## ThZnPN (R-3m)
r²SCAN results
occupation n_6d per Th atom: 2.0
occupied Th 6d band centre relative to the VBM: -3.32 eV
occupation n_5f per Th atom: 0.6
occupied Th 5f band centre relative to the VBM: -1.87 eV
occupation n_3d per Zn atom: 10
occupied Zn 3d band centre relative to the VBM: -7.08 eV